Simulation summary

Crystal	Symmetry	Case	Method	Remark	Result
amorphous InGaZnO4 of low density (4.75 g/cm³)	-	O atom (bonded to 2 In and 2 Zn; 1.53 Å from the defect) at an O vacancy (charge +2; the missing O was bonded to 1 In and 3 Zn; nearest metals In at 2.0 Å, Zn at 2.0 Å, Zn at 2.3 Å, Zn at 3.1 Å and Zn at 3.2 Å)	r²SCAN	such values missed their lab check; a learned potential made the glass	oxygen-17 quadrupolar coupling C_Q 2.90 MHz; electric field gradient asymmetry parameter 0.55
MoSSe/MoSe2 heterobilayer with AbA CaC stacking (MoSSe on top, Se-Mo-S from bottom to top)	-	sites lettered from the bottom, anions in capitals, strained to a common lattice	optB86b-vdW	not checked against measurements	theoretical energy band gap 1.23 eV
Ti(CH3)(NH3)Cl3* fragmentation step giving Ti(CH3)Cl3* + NH3* on a TiN(100) slab with an N/Ti mixed termination	-	-	r²SCAN+rVV10//rev-vdW-DF2	this method puts whole depositions too far uphill	Δ_rE for separately adsorbed species 0.03 eV
amorphous Si3N4 film surface with NH2 and NH site densities of 4.3 and 4.3 nm⁻², respectively	-	reaction N-H* + MoO2Cl2 → N-MoO2Cl* + HCl at a full inhibitor layer of acetic acid (bound by AcOH + NH2* → C2H3O2* + NH3; 4.3 per nm²), 1.16 nm² cell, gas at 10 Pa	transition-state theory on HSE06-D3(BJ)//r²SCAN+rVV10	not checked against measurements; its edge-sharing tetrahedra may be unusually reactive; one patch of a glass that a learned potential made; the slab has a lower form; with estimated vibrations	log10 of net reaction events per site per second at 250 °C, disregarding competing reactions -3.5; log10 of net reaction events per site per second at 400 °C, disregarding competing reactions -2.8; log10 of net reaction events per site per second at 550 °C, disregarding competing reactions -2.3
a-In-Ga-O (cation ratio In:Ga = 3:1)	-	Ga atom (bonded to 4 O; 3.20 Å from the defect) at interstitial H (charge -1; as a hydroxyl; nearest metals In at 2.6 Å, In at 2.6 Å, In at 3.2 Å, Ga at 3.2 Å and In at 3.3 Å)	r²SCAN	not checked against measurements; a learned potential made the glass; it may ionize in a larger cell; metals trap two of the electrons, and in HSE06 such forms are almost never as stable as charge +1; without the cell's charged background, about 0.2 eV higher per unit of positive charge; with the core hole its sign may differ	initial-state chemical shift of the Ga 1s binding energy from its mean in the defect-free film -0.17 eV; defect-induced initial-state shift in the Ga 1s binding energy of the same atom 0.10 eV
polar orthorhombic (Pca21) HfO2 with Gd on 6.25% of the cation sites and compensating vacancies on 1.56% of the O sites	-	(001) film at 0% biaxial strain, one quasi-random Hf30Gd2O63 cell	HSE06 on r²SCAN+rVV10 geometries	not checked against measurements; 4f levels left out	theoretical energy band gap (counting any defect levels) 4.91 eV
shorted FeCAP made of (001)-oriented Pca21 Hf0.5Zr0.5O2 and Mo(110) electrodes	-	8 cation planes thick, ordered alloy, bcc Mo strained to fit the film, abrupt single-domain model, polarization counted from cubic fluorite, with Ti in place of all the outermost cations at its top interface, polarized toward the top interface	LDA on r²SCAN+rVV10 geometries	not checked against measurements	shift in the top-electrode electron injection barrier, referenced to the stoichiometric interface 0.55 eV
bare Cu(111)	-	one impact of a neutral 25 eV H atom, incident along the normal, on a line that passes 0.71 Å from Cu at the top and 1.90 Å from Cu at the top, slab at 0 K, depths below the host's highest atom, negative above it	r²SCAN molecular dynamics	the total energy wasn't well conserved; one trajectory, not a mean; leaves out the loss to the electrons, which may be larger	E_k(slab) after 0.1 fs 0.00 eV; E_k(slab) after 1 fs 0.00 eV; E_k(slab) after 1.9 fs 0.00 eV; E_k(slab) after 2.8 fs 0.00 eV; E_k(slab) after 3.8 fs 0.10 eV; E_k(slab) after 4.8 fs 0.24 eV
amorphous 1:4:1 indium-gallium-zinc oxide	-	nearest metal to an H on metal at an O vacancy holding one H (charge +1)	r²SCAN ΔSCF	not checked against measurements; a learned potential made the glass	Ga 2p binding energy shift scatter (1σ, 5 sites where the selected atom is Ga) 0.40 eV
amorphous MoO3, OH coverage 4.1 nm⁻² (native MoOx model)	-	reaction BuSH → SBu* + H* (by S-H scission; BuSH = butanethiol), 1.46 nm² cell, gas at 10 Pa	transition-state theory on optB88-vdW//r²SCAN+rVV10	r2SCAN+rVV10 missed its lab check on sticking probabilities; an upper limit; from a constrained structure, not a true saddle; one patch of a glass that a learned potential made; other bonds change too; the product can fall back, so it assumes a further step that takes 1 s; with estimated vibrations	log10 of net reaction events per site per second at 150 °C, disregarding competing reactions -12.5; log10 of net reaction events per site per second at 250 °C, disregarding competing reactions -12.9; log10 of net reaction events per site per second at 350 °C, disregarding competing reactions -13.1; log10 of net reaction events per site per second at 450 °C, disregarding competing reactions -13.3
AlMe2Cl adsorbed on Ge(100)-(2×1), with one OH and one H on each dimer, and every OH on the same side of the row	-	coverage 0.78 per nm², intact	RPBE-D3//r²SCAN+rVV10	not checked against measurements	E_ads (vs. ½ [AlMe2Cl]2) -1.03 eV
bare (111)-oriented rhodium surface	-	surface Rh atom (bonded to 9 Rh, and to Si of the adsorbate; 0.1 Å above the adsorbate-free surface's top heavy atom; one of 3 alike) beside reacted SiCl2 (split into ClSi (on Rh) and Cl (on Rh)), coverage 1.01 per nm²	r²SCAN on r²SCAN+rVV10 geometries	other products may be lower	ground-state Bader charge of Rh -0.35 e; QTAIM charge of Rh in the presence of the core hole, including the hole's charge -0.40 e; peak-to-peak variation of the initial-state rhodium 3d5/2 shift among like atoms 0.10 eV
gas-phase reaction MoOF4 + SiH3OH → Mo(OSiH3)(OH)F4	-	second reactant: a molecular model of a lone silanol, in its smallest model; surface modeled: silica	ωB97X-D3(BJ)	-	r(H···O) in the product (cleaved bond) 4.12 Å; Mayer bond order between the formerly bonded H and O atoms in the product 0.00; d(Mo–O) of the new bond in the product 1.81 Å; Mayer bond order between the newly bonded Mo and O atoms in the product 1.10; d(H–O) of the new bond in the product 0.97 Å; Mayer bond order between the newly bonded H and O atoms in the product 0.93
c-[C(C(CH2)2)CH(O)CHC(CH2)CHCH]* → c-[C(C(CH2)2)CH(O)CHC(CH)CHCH]* + H* on Ru(0001)	-	-	RPBE//rev-vdW-DF2	not checked against measurements	Δ_rE for separately adsorbed species 0.55 eV
O interstitial near the amorphous HfO2/amorphous InGaZn4O7 interface	-	3.3 Å into the amorphous InGaZn4O7 from interface 1, bonded to 1 O + 2 Zn at charge 0, bonded to 1 Hf + 3 Zn at charge -2	HSE	one site in one model; the defect moves or rebonds away from this site; its depth differs with its charge	total spin magnetization in charge state -1 1 μ_B; d_min of the O atom (bond to Zn, q = -1) 1.897 Å; q_IAO(O), charge state -1 -1.28 e; largest atomic Hirshfeld spin population, on O, charge state -1 0.66 μ_B
amorphous HfO2 surface with an OH density of 6.7 nm⁻²	-	reaction [C4H9N]H* + HfCp(NMe2)3 → [C4H9N]Hf(C5H5)(NMe2)2* + HNMe2 (HfCp(NMe2)3 = (cyclopentadienyl)tris(dimethylamido)hafnium) at a full inhibitor layer of butylamine (bound by BuNH2 + OH* → C4H10N* + H2O; 4.2 per nm²), 1.19 nm² cell, gas at 10 Pa	transition-state theory on HSE06-D3(BJ)//r²SCAN+rVV10	not checked against measurements; a higher saddle may lie on the way; one patch of a glass that a learned potential made; with estimated vibrations	Arrhenius activation energy of the reaction from the adsorbed state at 250 °C 3.13 eV; log10 of the first-order rate constant for reaction of the adsorbed species, in s⁻¹, at 250 °C -22.1; log10 k_r (reverse reaction, k_r in s⁻¹) at 250 °C 7.4; lg of the reactive collision probability at the surface at 250 °C -34.2
the gas-phase reaction MoCpMe(CO)3 + NH3 → MoMe(NH2)(CO)3 + CpH	-	-	CCSD(T)//PBE0-D3(BJ)	not checked against measurements; the barrier from the reactants' complex may be much higher	enthalpy of activation at 298 K (one step, relative to separated reactants) 226.1 kJ mol⁻¹
amorphous 1:3:6 indium-gallium-zinc oxide	-	O atom (neighbours Ga at 1.78 Å (which has 4 O), Ga at 1.80 Å (4 O), Zn at 2.16 Å (5 O)), defect-free, quenched sample 2, 1 eV broadening, energy scale calibrated to ZnO's measured peak	r²SCAN with a full core hole	not checked against measurements; a learned potential made the glass	oxygen K-edge photoabsorption cross section at peak 1 of 4 0.87 Mb; cross section at the 2nd of 4 maxima in the O K-edge NEXAFS 1.00 Mb; O K-edge absorption cross section at the 3rd of 4 peaks 0.83 Mb; cross section at the 4th of 4 maxima in the O K-edge XANES 0.49 Mb
GeSi3	P-4m2	substitutional iron impurity at the germanium site, an ordered alloy	DD-RSH-CAM	a further charge may be stable; this method missed its lab check	highest stable charge state 0.00 e; lower end of the stable charge-state range -1 e
amorphous SiO2 surface with an OH density of 4.1 nm⁻²	-	reaction O-H* + HfCl4 → O-HfCl3* + HCl at a full inhibitor layer of butylphosphonic acid (bound by BuPO3H2 + OH* → PC4H10O3* + H2O; 3.4 per nm²), 1.45 nm² cell, gas at 10 Pa	transition-state theory on HSE06-D3(BJ)//r²SCAN+rVV10	not checked against measurements; an unconfirmed saddle; one patch of a glass that a learned potential made; the slab has a lower form; with estimated vibrations	log10 of the first-order rate constant for reaction of the adsorbed species, in s⁻¹, at 250 °C -11.7
the gas-phase dissociative ionization e⁻ + RuCl(NH2) → RuCl⁺ + NH2 + 2 e⁻	-	-	B2GP-PLYP-D3(BJ)//ωB97X-D3(BJ)	not checked against measurements	reaction threshold energy from thermochemistry at 0 K 11.23 eV
RhSi	Pnma	0.2 at.% excess Si	r²SCAN + dilute-defect thermodynamics	this method missed its lab check on diffusion in compounds	apparent activation energy of b-axis diffusion at 300 °C, Si vacancy mechanism, formation plus migration 4.54 eV; effective activation energy for diffusion via Rh interstitials along the b axis at 300 °C (formation + migration) 5.70 eV; effective activation energy for diffusion via Si interstitials along the b axis at 300 °C (formation + migration) 1.92 eV
amorphous SiN:H network in which H makes up 20% of the atoms (Si44N62H26 cell)	-	one triplet O2 molecule, at one cell's lowest site, centred 2.2 Å from the nearest atom of the undisturbed glass, closest contact O to H 2.39 Å	rev-vdW-DF2 on r²SCAN+rVV10 geometries	not checked against measurements; the glass is a bond-switching model; the search can miss sites where the gas takes an electron or reacts	gas insertion energy E_ins (w.r.t. the free gas, negative for binding) 0.02 eV
unmodified (10-10) surface of B4-type (wurtzite) ZnO	-	ligand transfer O* + COF2 → O-COF* + F*, which hands F to a top Zn atom (originally bonded to 3 O), 1.34 nm² cell	RPBE//r²SCAN+rVV10	not checked against measurements	activation barrier relative to the adsorbed state 0.20 eV; transition state energy with respect to the separated reactants -0.25 eV; activation barrier in the reverse direction 1.34 eV
GaAs	-	substitutional hydrogen impurity at the arsenic site, charge +2, H relaxed off the site, no free-carrier scattering, 1e20 defects/cm³	HSE06 (partly with r²SCAN force constants) + T-matrix and Boltzmann transport	the same calculation in r2SCAN missed its lab check on dopants that give free carriers; the defect's scattering is probably a little low; rough, as an atom is too loosely held to be harmonic	mean phonon-defect scattering rate τ⁻¹ at a frequency of 0.5 THz 0.44 ns⁻¹; mean phonon-defect scattering rate τ⁻¹ at a frequency of 1 THz 10 ns⁻¹; mean phonon-defect scattering rate τ⁻¹ at a frequency of 1.5 THz 89 ns⁻¹; mean phonon-defect scattering rate τ⁻¹ at a frequency of 2 THz 130 ns⁻¹; mean phonon-defect scattering rate τ⁻¹ at a frequency of 3 THz 100 ns⁻¹; mean phonon-defect scattering rate τ⁻¹ at a frequency of 4 THz 85 ns⁻¹
the gas-phase dissociative ionization e⁻ + Mo(EtCp) → Mo + EtCp⁺ + 2 e⁻	-	-	B2GP-PLYP-D3(BJ)//ωB97X-D3(BJ)	not checked against measurements; a ground state's spin is unsure	reaction threshold energy from thermochemistry at 0 K 10.21 eV
Ge-doped rutile TiO2 (1 Ge replacing Ti in 8 formula units)	-	(110) film clamped to the lattice of RuO2, space group Cm, the ideal rutile cell's axes a ≤ b	r²SCAN+rVV10	not checked against measurements; for one orientation of the dopants	a-axis lattice constant 4.480 Å; b-axis lattice constant 4.480 Å; cell parameter along the c axis 3.106 Å; volume per f.u. 31.17 Å^3; max. cell-angle deviation from 90° 0.5 degrees
self-trapped-hole peroxide center with net charge +2 in amorphous Ga-Zn mixed oxide ([Ga]:[Zn] = 5:1)	-	on atoms within a few Å of an O site at the top of the valence band, originally bonded to Ga at 1.86 Å, Zn at 1.96 Å, Zn at 1.97 Å, Ga at 2.14 Å	DD-PBE0	a learned potential made the glass; not checked against measurements, and a related check on crystals missed; a single hole may be bound too weakly; one site in one model	effective two-electron correlation energy (U_eff) -0.35 eV
Si(111), with one H on each top Si atom	-	etch step (*Si)2SiH2 + H(g) → (*Si)SiH3 + *Si• (H• breaking the Si-Si back bond; once the site has reacted with 1 H2), 1.15 nm² cell	r²SCAN+rVV10	-	bond distance of the new Si–H bond in the final state 1.49 Å
free-standing (101) slab of polar orthorhombic (Pca21) ZrO2 with 8 cation layers	-	polar axis c, with 5 H2O taken up on each face per 37 Å² cell	PBEsol on r²SCAN+rVV10 geometries	the same calculation in r2SCAN+rVV10 missed its lab check; includes the effect of the field from its faces' net charge; it may have no barrier to the lower form; only metastable	adsorption energy per H2O relative to the bare film (negative if favorable) -1.118 eV
isolated system of one neutral yttrium atom and one neutral lanthanum atom	-	lowest electronic state found	scalar-relativistic r²SCAN	-	ΔE from the lowest to the next-lowest electronic configuration found at R = 0.45 Å 0.51 eV; ΔE from the lowest to the next-lowest electronic configuration found at R = 0.5 Å 0.91 eV; ΔE from the lowest to the next-lowest electronic configuration found at R = 0.6 Å 0.95 eV; ΔE from the lowest to the next-lowest electronic configuration found at R = 0.7 Å 0.24 eV; ΔE from the lowest to the next-lowest electronic configuration found at R = 0.9 Å 0.20 eV; ΔE from the lowest to the next-lowest electronic configuration found at R = 1 Å 0.19 eV
monoclinic Ga2O3	-	substitutional carbon impurity at the oxygen site complexed with a vacancy on the oxygen sublattice, charge 0, on the Ga site with 4 O at 1.84 to 1.87 Å, the O site with 3 Ga at 1.84 to 1.94 Å and the O site with 4 Ga at 1.87 to 2.07 Å, atom: Ga with 1 C at 1.92 Å and 4 O at 1.93 to 2.15 Å, 1.9 Å from the defect	r²SCAN	-	ground-state Bader charge of Ga 1.71 e; Bader charge difference Δq of Ga (defective minus pristine crystal) -0.29 e